Simulation summary

r²SCAN on r²SCAN+rVV10 geometries gives a C atom (bonded to 2 O and C, and to Si of the surface) of intact adsorbed acetic acid on bare β-Si3N4(10-10) (coverage 0.76 per nm²) (remark: at best metastable, as a reacted form is lower; a bond of the surface opens) a Bader charge on C in the ground state of 0.32 e, a Bader charge of C with the core hole (hole charge included) of -0.34 e and an increase in the adsorbate's Bader electron population with the core hole (an overestimate of the charge transfer) of 0.29. r²SCAN on r²SCAN+rVV10 geometries gives a C atom (in C12H14O3Y; bonded to H, O, 2 C and Y) of the adsorbed product of the step O-Y(MeCp)2* + O3 → O-Y(MeCp)(MeCpO3)* (earlier: Y(MeCp)3 binds at O-H and loses MeCp as MeCpH) on silanol-terminated SiO2 (α-cristobalite, (101) face) with 4.9 single ≡Si–OH sites per nm² (surface coverage 0.61 nm⁻²) (remark: the product may have lower forms) a Bader charge on C in the ground state of 0.39 e, a Bader charge of C with the core hole (hole charge included) of -0.60 e and an increase in the adsorbate's Bader electron population with the core hole (an overestimate of the charge transfer) of 0.07. r²SCAN on r²SCAN+rVV10 geometries gives a C atom (in C4H10AlO; bonded to H, O and 2 C) of reacted AlMe2(OiPr) (split into C4H10AlClO (with Cl from the slab, with no bond to the surface) and CH3 (on Si)) on Cl-terminated Si(111) (one Cl per top-layer Si atom) (surface coverage 0.87 nm⁻²) (remark: other products may be lower) a Bader charge on C in the ground state of 0.56 e, a Bader charge of C with the core hole (hole charge included) of -0.54 e and an increase in the adsorbate's Bader electron population with the core hole (an overestimate of the charge transfer) of 0.12. r²SCAN on r²SCAN+rVV10 geometries gives a C atom (in C9H24HfN3; bonded to 3 H and C; one of 3 alike) of the adsorbed product of the step O-H* + Hf(NEtMe)4 → O-Hf(NEtMe)3* + HNEtMe on α-Al2O3(0001) after hydroxylation, with 5.1 OH/nm² in terminal and 5.1 OH/nm² in bridging positions (surface coverage 0.73 nm⁻²) (remark: the product may have lower forms) a Bader charge on C in the ground state of 0.03 e, a Bader charge of C with the core hole (hole charge included) of -1.10 e, an increase in the adsorbate's Bader electron population with the core hole (an overestimate of the charge transfer) of 0.08 and a max–min spread in initial-state C 1s chemical shifts among like atoms of 0.09 eV.